Calculated properties

Formula, Case, Theory, Remark, Energy difference E − E(polar) under a 2 V/nm external field [meV per 5-atom cell]
α-In2Se3-type monolayer of Ga2S3 at the transition state of uniform reversal with its dipole opposite to the polar form's, "the polar form is taken with its fourfold metal below and sixfold above, in an applied vertical field D/ε0, positive upward, atoms held fixed", LDA, not checked against measurements, 109.71